MACE-MPA-0 (machine-learned potential) run on Ga2InBNP3 (P1) finished: incompressibility = 77 GPa
DFT-PBEsol run on Pt2NbZr5 (P-4m2) finished: E_form = -0.57 eV/atom
MACE-MPA-0 (machine-learned potential) run on PtCo2Mo (I-4m2) finished: polycrystalline shear modulus in the Voigt-Reuss-Hill approximation = 116.2 GPa, VRH Young's modulus = 303.1 GPa, elastic stiffness constant C11 = 358.9 GPa, elastic stiffness constant C12 = 204.0 GPa, elastic stiffness constant C13 = 194.8 GPa, elastic stiffness constant C33 = 415.3 GPa
optB86b-vdW run on AuNiPd2 (P4/mmm), (110)-oriented surface, film 7.9 angstroms in thickness finished: magnetic moment per atom = 0.36 Bohr magnetons per atom
DFT-PBEsol run on Mo5Nb6Ge (Immm), (001)-oriented surface, film 6.8 angstroms in thickness finished: work function Φ = 4.87 eV
DFT-PBEsol run on YRu2BP (Cmcm) finished: polycrystalline shear wave velocity = 3.187 km/s, elastic-constant Debye temperature T_D = 434.4 K
r²SCAN+D3(BJ) run on Ir8Mg (I4/mmm) finished: cell volume per atom = 14.2 Å3/atom
DFT (LDA) run on Al3In3P5Sb (Cm), neutral Li_i, relative to the pure elements, supercell of 36 atoms (remark: doubtful: it includes the strain energy of another functional's geometry) finished: formation enthalpy = -0.11 eV